DFT results

HSE06-D3//r2SCAN+rVV10 predicts that MoF6 adsorbate on a bare β-Si3N4(0001) slab (0.67 intact molecules per nm²) (remark: not checked against measurements; partly dissociated, with a bond stretched by over 18%; the gap nearly closes, so it's sensitive to the cell and method; the surface is metastable, as it has a lower form; at best metastable, as a reacted form is lower in r2SCAN+rVV10) has an adsorption energy (negative if bound) of -1.72 eV. ωB97X-D3(BJ) predicts that the formation of Ti(CH2)Cl3 and H2O from Ti(CH3)Cl3 and OH via gas-phase abstraction has an activation entropy at 298 K and 1 bar (from separated reactants, doublet path) of -116.5 J/(mol K) and a zero-point contribution to the activation enthalpy (from separated reactants, doublet path) of -6.4 kJ/mol. DD-PBE0 on HSE06 geometries gives Nb on Hf's site next to a vacancy of O in monoclinic HfO2 [P21/c] (charge -2, spin 1/2, on the O site with 4 Hf at a mean 2.20 Å, about C1 symmetry, nucleus: Hf with 6 O at 2.07 to 2.26 Å, 3.14 Å from the atom with the most spin) a net spin on the atom (in its Voronoi cell) of 0.003 electrons. r2SCAN gives interstitial F in Ni2Al3 [P-3m1] (most stable site, F next to 2 Al, host Ni displaced off the lattice sites) a shortest F-Al distance of 1.79 Å and a distance of F from the nearest ideal Ni site (a vacated one) of 1.16 Å.